1. fourth transition state in the aqueous cleavage of the Si-N bond of Si(NHSiH3)(NH2)2-NHSiH3 (a cluster model of silicon nitride) by HF with H3O⁺, 3 further explicit waters, etchant at 1 mol/L, its parts already together, associative path; at this point: 2 H transfers: B3LYP-D4/C-PCM silicon–nitrogen separation along the bond to the leaving group 1.842 Å, magnitude of the imaginary wavenumber 650 cm-1